DFT results

Experimentally, Cu2Te (phase not stated) has a formation enthalpy of -10 kcal/mol (298 K). When Cu$_2$Te (cuprous telluride) (C2/m, no. 12) is calculated with r2SCAN meta-GGA, the formation energy from the elements is -0.06 eV per atom.
We ran r2SCAN meta-GGA on BiZr9Te17 (P3m1) and found that its formation energy from the elements is -1.00 eV per atom.
We ran r²SCAN+D4 on Yb(OH)$_2$ (P$\bar{3}$m1, no. 164) and found that its formation energy from the elements is -1.97 eV per atom.
When ordered Hf$_{0.5}$Ti$_{0.5}$N (P6$_3$/mmc, no. 194) is calculated with r2SCAN meta-GGA, the formation energy from the elements is -1.82 eV per atom.